Relaxed structures from a DFT study of the aqueous oxidation of the Ge-Si bond of GeH(OH)2-SiH3 (a cluster model of SiGe) by HO2⁻; 3 further explicit waters, multistep oxidation

They can include metastable forms and fragments. Learned potentials proposed many of the starting structures.

An intermediate (1 Ge, 13 H, 7 O and 1 Si atoms, charge -1, singlet), relaxed in B3LYP-D4 in a continuum of water:
22
pbc="F F F"
O -0.031 1.128 1.198
Ge -1.799 0.312 1.178
O -1.49 -0.906 2.657
Si -1.229 1.878 -2.705
O 0.219 1.476 -1.935
O 0.455 2.473 -0.898
O 1.56 -0.948 -1.633
O 0.503 -2.632 2.547
O 2.025 -0.821 1.11
H 1.098 -0.089 -1.752
H -1.377 -0.863 0.135
H -1.749 -0.498 3.496
H -2.349 1.817 -1.741
H -1.342 0.836 -3.75
H -1.124 3.232 -3.293
H 0.687 0.455 1.211
H 2.368 -0.871 -2.162
H 0.252 1.929 -0.032
H -0.277 -2.007 2.629
H 0.17 -3.388 2.042
H 1.53 -1.548 1.556
H 1.901 -0.964 0.144
